{"compound": "WSi2", "space_group": "I4/mmm", "system": "C11b structure, in biaxial tension in (100), equal strains in the plane, free along its normal", "method": "r²SCAN", "remark": "past the first instability in r2SCAN", "lowest phonon frequency (over a small supercell's wavevectors without the translations, negative if imaginary, at 10% biaxial strain) [THz]": -1.88}
{"compound": "monoclinic HfO₂", "space_group": "P2₁/c", "system": "monoclinic baddeleyite phase, a < b < c, β = 100°, [010] tension, all other stress components relaxed", "method": "r²SCAN", "lowest phonon frequency (over a small supercell's wavevectors without the translations, negative if imaginary, at 10% tensile strain) [THz]": 2.36}
{"compound": "cubic Cu", "space_group": "Fm3̄m", "system": "sheared along [112̄] on (111), cell otherwise free to relax", "method": "r²SCAN", "lowest phonon frequency (over a small supercell's wavevectors without the translations, negative if imaginary, at 10.5% shear strain) [THz]": 2.28}
{"compound": "hexagonal TaN", "space_group": "P6̄m2", "system": "WC-type phase, preloaded to 2 GPa in hydrostatic tension, then stretched along [21̄1̄0], other stresses kept at their preload values, stress and strain measured from the preloaded state", "method": "r²SCAN", "lowest phonon frequency (over a small supercell's wavevectors without the translations, negative if imaginary, at 20% tensile strain) [THz]": 1.62}
{"compound": "cubic RuAl", "space_group": "Pm3̄m", "system": "(110)[001] shear at a constant hydrostatic pressure of 8 GPa, other stress components relaxed, stress and strain relative to the hydrostatic state", "method": "r²SCAN", "remark": "run without spin, though a magnetic state lies lower at the highest stress; past the first instability in r2SCAN", "lowest phonon frequency (over a small supercell's wavevectors without the translations, negative if imaginary, at 21% shear strain) [THz]": -2.23}
{"compound": "cubic InP", "space_group": "F4̄3m", "system": "[100] tensile deformation with full transverse and shear relaxation", "method": "r²SCAN", "lowest phonon frequency (over a small supercell's wavevectors without the translations, negative if imaginary, at 30% tensile strain) [THz]": 1.34}
{"compound": "cubic NiAl", "space_group": "Pm3̄m", "system": "uniaxial strain εzz, z ⊥ (100), εxx = εyy = εxy = 0", "method": "r²SCAN", "remark": "run without spin, though a magnetic state lies lower at the highest stress; past the first instability in r2SCAN", "lowest phonon frequency (over a small supercell's wavevectors without the translations, negative if imaginary, at 21% tensile strain) [THz]": -0.88, "lowest phonon frequency (over a small supercell's wavevectors without the translations, negative if imaginary, at 24% tensile strain) [THz]": -1.36, "lowest phonon frequency (over a small supercell's wavevectors without the translations, negative if imaginary, at 27% tensile strain) [THz]": -1.60, "lowest phonon frequency (over a small supercell's wavevectors without the translations, negative if imaginary, at 30% tensile strain) [THz]": -1.71, "lowest phonon frequency (over a small supercell's wavevectors without the translations, negative if imaginary, at 48% tensile strain) [THz]": -3.28}
{"compound": "cubic GaAs", "space_group": "F4̄3m", "system": "sheared along [100] on (001), cell otherwise free to relax", "method": "r²SCAN", "lowest phonon frequency (over a small supercell's wavevectors without the translations, negative if imaginary, at 28% shear strain) [THz]": 1.79}
{"compound": "SiC", "space_group": "F-43m", "system": "in tension along [111], other stresses relaxed", "method": "r²SCAN", "lowest phonon frequency (over a small supercell's wavevectors without the translations, negative if imaginary, at 12.5% tensile strain) [THz]": 8.26}
{"compound": "W", "space_group": "Im-3m", "system": "in tension along [210], other stresses relaxed", "method": "r²SCAN", "lowest phonon frequency (over a small supercell's wavevectors without the translations, negative if imaginary, at 12.5% tensile strain) [THz]": 2.17}
{"compound": "cubic Ta", "space_group": "Im3̄m", "system": "(112)[1̄1̄1] shear at a constant hydrostatic pressure of 4 GPa, other stress components relaxed, stress and strain relative to the hydrostatic state", "method": "r²SCAN", "lowest phonon frequency (over a small supercell's wavevectors without the translations, negative if imaginary, at 10.5% shear strain) [THz]": 1.34, "lowest phonon frequency (over a small supercell's wavevectors without the translations, negative if imaginary, at 14% shear strain) [THz]": 0.84}
{"compound": "cubic Si", "space_group": "Fd3̄m", "system": "[100] tensile test at a constant confining pressure of 8 GPa, other stresses relaxed, stress and strain measured from the hydrostatically compressed state", "method": "r²SCAN", "lowest phonon frequency (over a small supercell's wavevectors without the translations, negative if imaginary, at 15% tensile strain) [THz]": 3.72, "lowest phonon frequency (over a small supercell's wavevectors without the translations, negative if imaginary, at 20% tensile strain) [THz]": 3.39}
{"compound": "tetragonal IrO₂", "space_group": "P4₂/mnm", "system": "rutile-type structure, in tension along [100], other stresses relaxed", "method": "r²SCAN", "remark": "run without spin, though a magnetic state lies lower at the highest stress", "lowest phonon frequency (over a small supercell's wavevectors without the translations, negative if imaginary, at 30% tensile strain) [THz]": 1.59}
{"compound": "hexagonal AlN", "space_group": "P6₃mc", "system": "WZ structure, constant hydrostatic P = 4 GPa, (0001)[11̄00] shear loading, other σij relaxed, stress and strain referenced to the unsheared crystal at P", "method": "r²SCAN", "lowest phonon frequency (over a small supercell's wavevectors without the translations, negative if imaginary, at 24.5% shear strain) [THz]": 3.18}
{"compound": "rhombohedral Al₂O₃", "space_group": "R3̄c", "system": "corundum structure, uniaxial compression along [101̄0], all other stress components relaxed", "method": "r²SCAN", "remark": "past the first instability in r2SCAN", "lowest phonon frequency (over a small supercell's wavevectors without the translations, negative if imaginary, at 20% compressive strain) [THz]": 4.20, "lowest phonon frequency (over a small supercell's wavevectors without the translations, negative if imaginary, at 22% compressive strain) [THz]": 3.06, "lowest phonon frequency (over a small supercell's wavevectors without the translations, negative if imaginary, at 25% compressive strain) [THz]": -3.87}
{"compound": "cubic CoSi₂", "space_group": "Fm3̄m", "system": "CaF2-type, under uniaxial tensile stress along [210]", "method": "r²SCAN", "lowest phonon frequency (over a small supercell's wavevectors without the translations, negative if imaginary, at 7.5% tensile strain) [THz]": 2.02, "lowest phonon frequency (over a small supercell's wavevectors without the translations, negative if imaginary, at 10% tensile strain) [THz]": 1.03}
{"compound": "Al", "space_group": "Fm-3m", "system": "in tension along [211], other stresses relaxed", "method": "r²SCAN", "lowest phonon frequency (over a small supercell's wavevectors without the translations, negative if imaginary, at 10% tensile strain) [THz]": 2.38, "lowest phonon frequency (over a small supercell's wavevectors without the translations, negative if imaginary, at 12.5% tensile strain) [THz]": 1.50}
{"compound": "cubic C", "space_group": "Fd3̄m", "system": "[100] tensile test at a constant confining pressure of 8 GPa, other stresses relaxed, stress and strain measured from the hydrostatically compressed state", "method": "r²SCAN", "lowest phonon frequency (over a small supercell's wavevectors without the translations, negative if imaginary, at 32.5% tensile strain) [THz]": 4.91}
{"compound": "TiN", "space_group": "Fm-3m", "system": "in biaxial tension in (110), equal strains in the plane, free along its normal", "method": "r²SCAN", "remark": "run without spin, though a magnetic state lies lower at the highest stress", "lowest phonon frequency (over a small supercell's wavevectors without the translations, negative if imaginary, at 8% biaxial strain) [THz]": -0.73}
{"compound": "cubic Fe", "space_group": "Im3̄m", "system": "sheared along [11̄1] on (110), cell otherwise free to relax", "method": "GGA-PBEsol", "lowest phonon frequency (over a small supercell's wavevectors without the translations, negative if imaginary, at 17.5% shear strain) [THz]": 3.86}
{"compound": "hexagonal GaN", "space_group": "P6₃mc", "system": "B4 structure, fully relaxed (pure) shear in the (101̄0)[1̄21̄0] system", "method": "r²SCAN", "lowest phonon frequency (over a small supercell's wavevectors without the translations, negative if imaginary, at 24.5% shear strain) [THz]": 2.96}
{"compound": "tetragonal TaAl₃", "space_group": "I4/mmm", "system": "D022 structure, in tension along [001], other stresses relaxed", "method": "r²SCAN", "remark": "past the first instability in r2SCAN", "lowest phonon frequency (over a small supercell's wavevectors without the translations, negative if imaginary, at 17.5% tensile strain) [THz]": -1.37, "lowest phonon frequency (over a small supercell's wavevectors without the translations, negative if imaginary, at 20% tensile strain) [THz]": -2.06}
{"compound": "tetragonal MoSi₂", "space_group": "I4/mmm", "system": "C11b, (100) biaxial tension, in-plane ε1 = ε2, out-of-plane σ3 = 0", "method": "r²SCAN", "lowest phonon frequency (over a small supercell's wavevectors without the translations, negative if imaginary, at 6% biaxial strain) [THz]": 3.29, "lowest phonon frequency (over a small supercell's wavevectors without the translations, negative if imaginary, at 8% biaxial strain) [THz]": 1.68}
{"compound": "cubic Mo", "space_group": "Im3̄m", "system": "shear plane (112), shear direction [1̄1̄1], isotropic tension held at 2 GPa, remaining stresses relaxed, with the hydrostatically expanded crystal as the stress and strain reference", "method": "r²SCAN", "lowest phonon frequency (over a small supercell's wavevectors without the translations, negative if imaginary, at 15.8% shear strain) [THz]": 2.48}
{"compound": "Ru", "space_group": "P63/mmc", "system": "in tension along [0001], other stresses relaxed", "method": "r²SCAN", "lowest phonon frequency (over a small supercell's wavevectors without the translations, negative if imaginary, at 5% tensile strain) [THz]": 2.84}
{"compound": "cubic Ir", "space_group": "Fm3̄m", "system": "(110) biaxial tension, equal in-plane strains, zero out-of-plane normal stress", "method": "r²SCAN", "remark": "past the first instability in r2SCAN", "lowest phonon frequency (over a small supercell's wavevectors without the translations, negative if imaginary, at 8% biaxial strain) [THz]": -1.38, "lowest phonon frequency (over a small supercell's wavevectors without the translations, negative if imaginary, at 12% biaxial strain) [THz]": -3.11}
{"compound": "cubic Rh", "space_group": "Fm3̄m", "system": "sheared along [1̄1̄2] on (111), cell otherwise free to relax", "method": "r²SCAN", "lowest phonon frequency (over a small supercell's wavevectors without the translations, negative if imaginary, at 17.5% shear strain) [THz]": 0.19}
{"compound": "cubic Ge", "space_group": "Fd3̄m", "system": "[211] tensile deformation with full transverse and shear relaxation", "method": "r²SCAN", "lowest phonon frequency (over a small supercell's wavevectors without the translations, negative if imaginary, at 17.5% tensile strain) [THz]": 1.99}
{"compound": "cubic PtAl₂", "space_group": "Fm3̄m", "system": "CaF2-type, under uniaxial tensile stress along [100]", "method": "r²SCAN", "lowest phonon frequency (over a small supercell's wavevectors without the translations, negative if imaginary, at 7.5% tensile strain) [THz]": 1.49}
{"compound": "tetragonal Ru₂Al₃", "space_group": "I4/mmm", "system": "Os₂Al₃-type, uniaxial tension along [100], other stress components relaxed", "method": "r²SCAN", "lowest phonon frequency (over a small supercell's wavevectors without the translations, negative if imaginary, at 12.5% tensile strain) [THz]": 1.90}
{"compound": "orthorhombic TiSi₂", "space_group": "Fddd", "system": "C54-type cell with c > a > b, one-dimensional strain along the normal to (100), lateral dimensions kept constant", "method": "r²SCAN", "lowest phonon frequency (over a small supercell's wavevectors without the translations, negative if imaginary, at 10.5% tensile strain) [THz]": 3.14}
{"compound": "monoclinic Ga₂O₃", "space_group": "C2/m", "system": "β-Ga2O3 type, a > c > b, monoclinic angle 104°, pure shear stress on the (100) plane in the [001] direction", "method": "r²SCAN", "lowest phonon frequency (over a small supercell's wavevectors without the translations, negative if imaginary, at 21% shear strain) [THz]": 2.74}